DFT results

| compound | space group | method | m_e* [mₑ] |
|---|---|---|---|
| Ag2InAsS4 | Ama2, orthorhombic | DFT (r2SCAN) | 0.75 |